Computed values

Task: estimate the DFT (r2SCAN) result for RuP (P2_1/c, #14).
Answer: magnetization M 0.00 μB per atom

Q: What does HSE06+D3 give for KInSe2 (I-42d, #122)?
A: The magnetization M is 0.00 μB per atom.

Q: What does r2SCAN+rVV10 give for CaGa2Ge2O8 (P-1, #2)?
A: The magnetization M is 0.00 μB per atom.

Task: estimate the DFT (r2SCAN) result for MgZr8 (I4/mmm, #139).
Answer: magnetization M 0.00 μB per atom

Task: estimate the hybrid DFT (HSE06) result for RbPt2S3 (R-3m, #166).
Answer: magnetization M 0.00 μB per atom

Task: estimate the DFT (r2SCAN) result for DyZrSn (P4/nmm, #129) (remark: 4f moments left out).
Answer: magnetization M 0.00 μB per atom

Q: What does DFT (r2SCAN) give for Li4YAs2 (R-3m, #166)?
A: The magnetization M is 0.00 μB per atom.

Q: What does r2SCAN+U give for Tb2V2O7 (Fd-3m) (remark: 4f moments left out)?
A: The magnetization M is 0.18 μB per atom.

Q: What does r2SCAN+rVV10 give for AgInSnSe4 (I-4, #82)?
A: The magnetization M is 0.00 μB per atom.

Task: estimate the DFT (r2SCAN) result for TbGaO3 (Pnma) (remark: 4f moments left out).
Answer: magnetization M 0.00 μB per atom

Q: What does optB86b-vdW give for Nb3MoTe8 (Pm, #6)?
A: The magnetization M is 0.00 μB per atom.

Task: estimate the hybrid DFT (HSE06) result for Ba3Mo2O9 (C2/c).
Answer: magnetization M 0.00 μB per atom

Task: estimate the r2SCAN+U result for Cu3Co3Te2O12 (I2_13, #199).
Answer: magnetization M 0.15 μB per atom

Q: What does DFT (r2SCAN) give for Nd3Ni2Sn7 (Cmmm, #65) (remark: 4f moments left out)?
A: The magnetization M is 0.00 μB per atom.

Q: What does DFT (r2SCAN) give for Mn2CoGe3 (Cmmm, #65)?
A: The magnetization M is 0.00 μB per atom.

Task: estimate the DFT (r2SCAN) result for TiSn3O8 (Cmmm, #65).
Answer: magnetization M 0.00 μB per atom

Q: What does DFT (r2SCAN) give for YVFe11 (Imm2, #44)?
A: The magnetization M is 1.92 μB per atom.

Task: estimate the DFT (r2SCAN) result for Nb3Ga2 (P4/mbm, #127).
Answer: magnetization M 0.00 μB per atom

Q: What does DFT (r2SCAN) give for SrZn2As2 (P-3m1, #164)?
A: The magnetization M is 0.00 μB per atom.

Q: What does DFT (r2SCAN) give for Os2TaAl (Fm-3m)?
A: The magnetization M is 0.00 μB per atom.

Task: estimate the DFT-PBEsol result for Y2Co2Zn (Immm, #71) (remark: the magnetic order is undecided).
Answer: magnetization M 0.00 μB per atom

Task: estimate the DFT (r2SCAN) result for ordered TiGe0.5Si1.5 (Pmmn, #59).
Answer: magnetization M 0.00 μB per atom

Q: What does r2SCANh give for ZnAl2Te4 (I-4)?
A: The magnetization M is 0.00 μB per atom.

Task: estimate the DFT (r2SCAN) result for ZrRh2Cu (Fm-3m, #225).
Answer: magnetization M 0.00 μB per atom